First-principles data

SevenNet-0 (machine-learned potential) run on Li3LuBi2 (P-3m1, #164) finished: lowest optical phonon at the zone centre (negative if imaginary) = 62.11 cm⁻¹